Simulation summary

With PBE, we obtain for high quartz (SiO$_2$) a total-energy difference E − E_P6322 of 7.80 meV per atom.